rev-vdW-DF2 run on ordered Al0.75In0.25P [P-43m, cubic], neutral In vacancy (VIn), 32 atoms per supercell (remark: doubtful: the moment doesn't fit the electron count, so bands are partly filled on this k-mesh) finished: net spin magnetisation per cell = 1.889 μB, maximum local spin moment = 0.169 μB
r2SCAN run on AgFeMo2O8 [P2], neutral O vacancy (site 1 of 4), 24-atom cell (remark: not the ground state) finished: net spin magnetisation per cell = 8 μB, maximum local spin moment = 3.550 μB
PBE run on TaNb2Co8Ni [Pmm2], Mn substituting for Co (site 4 of 8), 12.5% Mn (remark: doubtful) finished: net spin magnetisation per cell = 2.286 μB
LDA run on GeC7 [P-43m], Ca substituting for Ge, 1 in 8 finished: net spin magnetisation per cell = 2 μB, maximum local spin moment = 0.296 μB
r2SCAN+D3(BJ) run on wurtzite GaN [P6_3mc, hexagonal], neutral N vacancy (VN), (0001)-oriented, in-plane biaxial strain of +2%, supercell size 36 atoms (remark: doubtful: the moment doesn't fit the electron count, so bands are partly filled on this k-mesh) finished: net spin magnetisation per cell = 0.779 μB, maximum local spin moment = 0.030 μB
PBE run on rock-salt RbI [Fm-3m], Se substituting for I, 1 in 16 finished: net spin magnetisation per cell = 1 μB
r2SCAN+D3(BJ) run on K3NbO8 [I-42m], neutral K vacancy (12-fold site), 24-atom cell finished: net spin magnetisation per cell = 1 μB, maximum local spin moment = 0.093 μB
PBEsol run on ordered Ge0.25Si0.75O2 [Cmmm, orthorhombic], B incorporated on the Si sublattice (BSi) (site 1 of 2), 1/12 substitution (remark: doubtful: the moment doesn't fit the electron count, so bands are partly filled on this k-mesh) finished: net spin magnetisation per cell = 0.864 μB, maximum local spin moment = 0.144 μB
WC run on BaMgF2Cl2 [Cm], Se substituting for Cl (site 2 of 4), 1 in 8 finished: net spin magnetisation per cell = 1 μB, maximum local spin moment = 0.435 μB
PBEsol run on Sc4Y3N7 [C2/m, monoclinic], neutral Y vacancy (VY) (site 2 of 2), 42 atoms per supercell (remark: doubtful: the moment doesn't fit the electron count, so bands are partly filled on this k-mesh) finished: net spin magnetisation per cell = 1.246 μB, maximum local spin moment = 0.152 μB
r2SCAN run on CsNbWO6 [Imma, orthorhombic], neutral Cs vacancy (VCs), 36 atoms per supercell finished: net spin magnetisation per cell = 0.999 μB, maximum local spin moment = 0.161 μB
optB88-vdW run on W2Mo3S3Se7 [Cm], neutral W vacancy (next to 3 S and 3 Se), 30-atom cell finished: net spin magnetisation per cell = 0.001 μB, maximum local spin moment = 0.000 μB